Computed values

When BiNiTaO6 (P42nm) (at 300 K) is calculated with r2SCAN+U, the lattice component of thermal conductivity (κ_l) is 8.1 W/(m K), the lattice thermal conductivity κ_l in the absence of isotopic disorder is 8.2 W/(m K), the lattice contribution to the thermal conductivity with 100 nm grains is 5.2 W/(m K), the phonon thermal diffusivity is 3.0 mm²/s, the ρc_v is 2.69 MJ/(m³ K) and the anharmonic linewidth/frequency (heat-capacity-weighted, %) is 1.8.